compound, system, method, remark, ²⁹Si isotropic hyperfine coupling constant [MHz], ²⁹Si anisotropic HFCC A_aniso (A∥ = A_iso + 2A_aniso) [MHz]
elemental silicon-I, "yttrium at an interstitial site, charge +1, spin 1, about C3v symmetry, nucleus: Si with 4 Si at 2.35 to 2.36 Å, 5.99 Å from the atom with the most spin, mean of 3 alike", PBEsol on HSE06 geometries, the ground state is unsure; the isotropic part lacks core polarization, -11.2, -0.19